Calculated properties

## Si2H6 adsorbed on Si-terminated Mo3Si(110) precovered with 17.7 F per nm², 1.35 nm² cell
r²SCAN+rVV10//rev-vdW-DF2 results
remark: the same calculation in rev-vdW-DF2 missed its lab check on clean surfaces; the surface itself rearranges; it may split as it lands
adsorption energy, with more negative values meaning stronger binding: -0.28 eV

## Br₂-induced oxidation in water of the Cd–Se linkage in a Cd(OH)(H₂O)₂–SeH cluster representing CdSe, 3 extra explicit H2O, [etchant] = 1 M, multistep oxidation pathway
r²SCAN-D4/SMD//B3LYP-D4 results
remark: this method missed its lab check; includes the metal's uptake of water; the metal may hold too few waters
ΔG of the reactant complex vs. separated reactants (25 °C): -5.5 kJ/mol
ΔG(Int2) relative to separated reactants at 25 °C, with intact bond and no new group except water on the metal following oxidant splitting: -88.5 kJ/mol
Gibbs energy of the third intermediate relative to the separated reactants (with the bond whole and no new group other than water on the metal after the oxidant has split, 25 °C): -121.7 kJ/mol
Gibbs energy change from the isolated reactants to the fourth transition state (cadmium–bromine bond formation) at 25 °C: -119.8 kJ/mol
Gibbs energy of the fourth intermediate relative to the separated reactants (with the bond whole and a new group other than water on the metal after the oxidant has split, 25 °C): -122.5 kJ/mol
Gibbs free energy of the product complex relative to the separated reactants at 25 °C: -157.8 kJ/mol

## low-cristobalite SiO₂(101) (single-silanol coverage: 4.9 nm⁻²), band of the rock of CH2 bonded to C and O (mixed with the O-C stretch of CH2 bonded to C and O; the 2nd highest in wavenumber of 3 such; one mode per cell) at the reacting site after the step O-HfCl3* + glycol → O-HfCl2(OCH2CH2OH)* + HCl (earlier: HfCl4 binds at O-H and loses Cl as HCl), computational cell 1.6 nm² in area
rev-vdW-DF2 results
remark: such values missed their lab check in r2SCAN+rVV10; the product may have lower forms
harmonic frequency: 850 cm⁻¹

## the reactant complex of the gas-phase protolysis Pt(acac)2 + (CH3)2NNH2 → Pt(CH3N(CH3)NH)(acac) + Hacac, singlet; Hacac: acetylacetone (enol), acac: acetylacetonate
ωB97X-D3(BJ) results
S − S(separated reactants) at 298 K and 1 bar: -147.5 J/(mol K)
sum of Hirshfeld charges on the atoms of the first reactant: 0.05 e

## excess argon atom in a-Ta₂N, mean of the values at each cell's most stable position
r2SCAN results
remark: a most stable site has a host atom moved to another place, and a lower one may have been missed; a learned potential made the glass
shortest Ar–host distance: 2.64 Å
argon coordination number: 10.3

## WCl₅ on GaN(0001), top Ga atoms three-quarters OH-terminated and one-quarter H₂O-terminated, 0.95 intact molecules per nm²
r²SCAN+rVV10 results
remark: the slab has an unscreened polarization field; the surface is metastable, as it has a lower form; at best metastable, as a reacted form is lower in r2SCAN+rVV10; a bond of the surface opens
deformation energy of the surface: 3.21 eV
E_def(adsorbate): 1.95 eV
ΔE_int of the deformed adsorbate and slab: -7.27 eV
dispersion component of the adsorption energy from the nonlocal correlation functional: -0.56 eV
ΔZPE_ads: 0.04 eV
highest normal-mode wavenumber of the adsorbate in the harmonic approximation: 372 cm⁻¹

## hexagonal La₂O₃ (P3̄m1, #164), tin substituting for lanthanum, μ_tot(q = +1) = 0 μB, μ_tot(q = 0) = 1 μB, q = 0 in a metastable atomic configuration
DD-r²SCAN results
remark: one charge is never the lowest (negative U); the carrier changes its orbital on the way; one vibration describes it poorly; the host also self-traps holes; from an extrapolated curve; such barriers missed their lab check, and real ones can be far lower
hole capture barrier from Marcus theory (initial charge state 0): 0.32 eV

## a single In adatom at a B step (with a triangular microfacet) of Ag(111)
PBEsol results
remark: the same calculation in r2SCAN+rVV10 missed its lab check on barriers
terrace hopping barrier, upper terrace: 0.049 eV
hopping activation energy along the base of the step: 0.273 eV
energy barrier for an adatom at the upper step edge to hop down to the lower terrace: 0.327 eV
ES barrier for descent by hopping, E_saddle(step) − E_saddle(terrace): 0.271 eV
downhill exchange barrier at the step, from the upper edge: 0.108 eV
ΔE_ES for the exchange mechanism, E_TS(descent) − E_TS(terrace): 0.052 eV

## H₂ on aminated m-HfO₂(001) with 3.8 nm⁻² of bridging NH₂ and 3.8 nm⁻² of bridging OH, 0.95 intact molecules per nm²
rev-vdW-DF2//r²SCAN+rVV10 results
remark: not checked against measurements; the surface is metastable, as it has a lower form
E_ad (negative values indicate attraction to the surface): -0.09 eV

## reaction SiH2I2* → SiH2I* + I* on Si-terminated PtSi(011) (axes b < a < c) precovered with 4.4 PF3 per nm², slab area 1.58 × 10⁻¹⁴ cm² per cell
harmonic transition-state theory on rev-vdW-DF2 results
remark: this method missed its lab check on clean surfaces' barriers; the layer has a lower arrangement that the search missed; the surface itself rearranges; the layer rearranges into a higher form than its reference, and a lower one may exist; the search may have missed a lower arrangement of the layer; any barrier to entering the layer is left out
log10 of the probability of reaction per impinging gas molecule at 300 °C, provided the layer does not block it: -5.9

## amorphous Ga-Zn oxide (Ga:Zn = 1:1), Ga atom (bonded to 4 O; 3.94 Å from the defect) at an O vacancy holding one H (charge -1; as H on metal; the missing O was bonded to 1 Ga and 2 Zn; nearest metals Zn at 1.5 Å, Zn at 2.1 Å, Ga at 2.7 Å, Ga at 2.9 Å and Ga at 3.4 Å)
r2SCAN results
remark: not checked against measurements; a learned potential made the glass; metals trap two of the electrons; without the cell's charged background, about 0.2 eV higher per unit of positive charge; with the core hole its sign may differ
Ga 1s BE shift (initial state only) vs. mean Ga BE of the defect-free film: 0.05 eV
Ga 1s binding energy shift in the initial-state approximation, relative to the same atom without the defect: 0.02 eV

## adsorbate-free (100) surface of Si₀.₅Ge₀.₅ with p(2×2)-ordered tilted dimers, surface Si atom (bonded to 3 Ge, and to Cl of the adsorbate; 0.5 Å below the adsorbate-free surface's top heavy atom) beside reacted SiH2Cl2 (split into ClH2Si (on Ge) and Cl (on Si)), coverage = 0.82/nm2
r²SCAN ΔSCF on r²SCAN+rVV10 geometries results
remark: its lab check passed, but had no case like this; one random arrangement of the alloy; other products may be lower
Si 2p3/2 binding energy (referenced to the vacuum level of the adsorbate-free surface, calibrated to one measured line): 105.03 eV
ΔBE(Si 2p3/2) vs. the substrate peak: 0.82 eV
initial-state contribution to the Si 2p3/2 core-level shift relative to the substrate peak: 0.65 eV
screening component of the substrate-referenced silicon 2p3/2 binding-energy shift: 0.17 eV

## amorphous ZrF4, reaction Zr(hfac)3* + F* + Hhfac(g) → Zr(hfac)4* + HF(g) at a top Zr atom (originally bonded to 6 F), 1.39 nm² cell
ωB97M-V//r²SCAN+rVV10 results
remark: not checked against measurements; a state may be metastable; crowded by its periodic images; one site of one small amorphous model
reaction energy of ligand uptake: 1.03 eV

## an antiparallel bilayer of CdI2-type ZnBr2 on PtSe2 in AbC CbA stacking, sites lettered from the bottom, anions in capitals, strained to a common lattice
HSE06-D3(BJ) on r²SCAN+rVV10 geometries results
remark: not checked against measurements
potential step (top vacuum minus bottom vacuum): 70.2 mV

## diffusion of the pair of substitutional P and a vacancy on Al sites along the Σ11 (113)[1-10] symmetric tilt grain boundary in L12 Al3Sc
r2SCAN results
remark: not checked against measurements
segregation energy referenced to the identical defect in bulk Al₃Sc (negative values favor segregation): -0.65 eV

## excess oxygen atom in a-Hf₄₁Si₁₁N₄₈, one supercell, rate-limiting saddle of the lowest-barrier percolating path, Si at 1.90 Å and Hf at 2.02 and 2.15 Å nearby, without ZPE
r2SCAN results
remark: not checked against measurements; the glass itself settled at a saddle, which makes this unsure; a most stable site has a host atom moved to another place, and a lower one may have been missed; for H in metallic glasses such barriers are mostly above the measured ones; a learned potential made the glass
activation energy for diffusion Q_d: 2.98 eV

## ordered Ga₀.₂₅Al₀.₇₅P (P4̄3m, #215), arsenic substituting for aluminum, ordered alloy, elemental reference states for all atomic chemical potentials
HSE06 results
remark: not checked against measurements
defect formation energy with E_F halfway between the VBM and CBM: 3.06 eV
favoured charge state with the Fermi energy at the middle of the band gap: 1 e
formation energy E_f of the defect with charge +2 for a Fermi level at the top of the valence band: 0.92 eV
formation energy E_f of the defect with charge +1 for a Fermi level at the top of the valence band: 1.91 eV
formation energy E_f of the defect with charge 0 for a Fermi level at the top of the valence band: 3.35 eV

## nitrided SiO2 on Si(001), Si atom (bonded to 2 N at 1.71 to 1.72 Å and 2 Si at 2.32 to 2.37 Å; bonded to the added N; 1.3 Å into the Si from the interface) at a regular Si-Si bond with added N (charge -1; 1.0 Å into the Si from the interface) in a stack
HSE06 ΔSCF results
remark: atoms' shifts narrowly missed their lab check; one small model of the interface; the frozen core made Si's shifts 12% too large in test molecules
defect-induced shift in the Si 2p binding energy of the same atom: -0.60 eV

## gas-phase oxidative addition Rh(EtCp) + CH3CH2I → Rh(C2H5)(EtCp)I
r²SCAN-D4//ωB97X-D3(BJ) results
remark: the same calculation in ωB97M-V missed its lab check on transition metals' reaction enthalpies
enthalpy of reaction at 298 K: -304.3 kJ/mol

## ordered In₀.₅Al₀.₅P (P4̄m2, #115), rhenium substituting for indium
HSE06 results
remark: a charge may not be stable
max. stable charge state q: 2 e

## Ni single adatom on graphene, 1.5% biaxial stretch
transition-state theory on rev-vdW-DF2 with r²SCAN+rVV10's prefactor results
remark: the same calculation in r2SCAN+rVV10 missed its lab check on barriers
rate constant k_hop(25 °C) per path, easiest direction: 5e+08 s⁻¹
rate constant k_hop(100 °C) per path, easiest direction: 3e+09 s⁻¹
rate constant k_hop(250 °C) per path, easiest direction: 2.4e+10 s⁻¹
rate constant k_hop(400 °C) per path, easiest direction: 7.5e+10 s⁻¹

## non-crystalline Ga-Zn oxide of metal composition Ga:Zn = 5:1, O atom (bonded to 3 Ga and 1 Zn; 3.06 Å from the defect) at an O vacancy with one H 3.9 Å away (charge -1; as H on metal; the missing O was bonded to 2 Ga and 2 Zn; the metals nearest to the vacant site are Ga at 1.4 Å, Ga at 1.7 Å, Ga at 2.1 Å, Ga at 3.0 Å and Ga at 3.6 Å)
r2SCAN results
remark: such values missed their lab check; a learned potential made the glass; metals trap two of the electrons
nuclear quadrupole coupling constant C_Q of ¹⁷O: -1.94 MHz
quadrupole asymmetry parameter η: 0.69

## AlMe2(OiPr) adsorbed on bare β-Si3N4(0001), coverage 0.67 per nm², reacted: split into Al (on N), 2 × CH3 (on Si) and C3H7O (on Si), 2 Al-C and 1 Al-O bonds opened
rev-vdW-DF2//r²SCAN+rVV10 results
remark: not checked against measurements; counts from the monomer, though the vapour can be largely dimers; the surface is metastable, as it has a lower form; other products may be lower
E_ads for reactive adsorption from the gas phase (negative if exothermic): -7.24 eV

## gas-phase reaction Al(SiCl3)Cl2 → AlCl2 + SiCl3
a collision-limit estimate on PBE0-D3(BJ) results
remark: not checked against measurements
upper-bound log10 k(p→∞) at 200 °C, with k in s⁻¹: -11.8
upper-bound log10 k(p→∞) at 300 °C, with k in s⁻¹: -6.4
upper-bound log10 k(p→∞) at 400 °C, with k in s⁻¹: -2.6

## amorphous In-Ga-Zn-O (In:Ga:Zn = 2:1:3), O atom (bonded to 2 In and 1 Ga; 3.70 Å from the defect) at interstitial H (charge -1; as H on metal; nearest metals In at 1.8 Å, Zn at 2.4 Å, Zn at 2.5 Å, In at 2.8 Å and Zn at 3.0 Å)
HSE06 on r²SCAN geometries results
remark: such values missed their lab check; a learned potential made the glass; usually not the lowest form at this charge; the sign means little, as η is near 1
nuclear quadrupole coupling constant C_Q of ¹⁷O: 5.34 MHz

## amorphous La2Si2O7, one Ne atom, at one cell's lowest site, centred 2.91 Å from the nearest atom of the undisturbed glass, closest contact Ne to O 2.92 Å
r²SCAN on r²SCAN+rVV10 geometries results
remark: not checked against measurements; a learned potential made the glass; a structure isn't fully relaxed
energy of solution from the gas phase (negative if energetically favourable): -0.06 eV

## non-crystalline In-Ga oxide of metal composition In:Ga = 1:2, Ga atom (neighbours O at 1.79, 1.82 and 1.84 Å; H at 1.63 Å; nearest metal In at 3.06 Å; 1.63 Å from the defect) at interstitial H (charge -1; as H on metal; nearest metals Ga at 1.6 Å, In at 1.9 Å, Ga at 2.9 Å, Ga at 3.3 Å and In at 3.6 Å)
HSE06 on r²SCAN geometries results
remark: such values missed their lab check; a learned potential made the glass; usually not the lowest form at this charge
quadrupole interaction constant C_Q of the ⁷¹Ga nucleus: 16.6 MHz
quadrupole asymmetry parameter η: 0.26

## H-terminated Si(111) (one H per top-layer Si atom), Br atom (bonded to Si of the surface; one of 2 alike) of reacted Br2 (split into 2 × Br (on Si)), coverage = 0.87/nm2
r²SCAN ΔSCF on r²SCAN+rVV10 geometries results
remark: its lab check passed, but had no case like this; other products may be lower
Br 3d5/2 binding energy (referenced to the vacuum level of the adsorbate-free surface, calibrated to one measured line): 73.96 eV

## p(2×2)-O/Ir(111) (0.25 ML, fcc hollow), C atom (bonded to H, 2 C and Ir; one of 7 alike) of intact adsorbed (1,5-cyclooctadiene)(ethylcyclopentadienyl)iridium, coverage = 0.98/nm2
r²SCAN ΔSCF on r²SCAN+rVV10 geometries results
remark: not checked against measurements; the hole is probably overscreened in this small cell; a charge-transfer final state, so the main line may lie higher
core-level C 1s binding-energy shift (relative to C bonded to H, 2 C and Ir in gaseous Ir(EtCp)(cod), a mean over 7 such atoms, after adding the adsorbate-free surface's work function): 0.69 eV
final-state (screening) part of the C 1s shift (relative to C bonded to H, 2 C and Ir in gaseous Ir(EtCp)(cod), a mean over 7 such atoms, after adding the adsorbate-free surface's work function): -1.28 eV

## non-crystalline In-Ga oxide of metal composition In:Ga = 2:1, O atom (bonded to 2 In and 1 Ga; 3.25 Å from the defect) at an O vacancy (charge 0; the missing O was bonded to 3 In; nearest metals In at 1.6 Å, In at 1.9 Å, In at 2.3 Å, In at 3.3 Å and In at 3.5 Å)
LAK on r²SCAN geometries results
remark: such values missed their lab check; a learned potential made the glass
nuclear quadrupole coupling constant C_Q of ¹⁷O: 4.52 MHz

## ZrSiO₄ (I4₁/amd, #141), hydrogen in an interstitial position, charge 0, spin 1/2, about C1 symmetry, nucleus: Zr with 8 O at 2.16 to 2.34 Å and 1 H at 2.53 Å, with the most spin
PBEsol on HSE06 geometries results
remark: not checked against measurements; this charge is never the stable one
C_Q(⁹¹Zr): -36.5 MHz

## the reaction Ru(Me-amd)2(CO)2* → Ru(Me-amd)2(CO)* + CO* on Ru(0001) precovered with 5.7 CO per nm², 1.59 nm² cell, Me-amd: N,N'-dimethylacetamidinate
r²SCAN+rVV10//rev-vdW-DF2 results
remark: the same calculation in rev-vdW-DF2 missed its lab check on clean surfaces' barriers; the clean surface was searched harder than the layer
transition-state destabilization relative to the clean surface, both energies referenced to the gas (positive = less stable): 0.33 eV